Q: What does HSE06 give for interstitial Si in alpha-quartz SiO2 (space group P3221) (charge +1, spin 1/2, about C1 symmetry, nucleus: O with 2 Si at 1.59 to 1.60 Å, part of the defect, 3.18 Å from the atom with the most spin) (remark: the state is in doubt)?
A: The ¹⁷O hyperfine coupling (Axx + Ayy + Azz)/3 is -6.61 MHz, the electron–nuclear dipolar coupling constant T for ¹⁷O (A∥ = A_iso + 2T) is -2.65 MHz, the quadrupolar coupling constant χ of oxygen-17 is -4.85 MHz, the η is 0.16, the net spin within the atom's Voronoi cell is 0.012 electrons and the s-projected spin magnetization within the atom's PAW sphere is 0.001 electrons.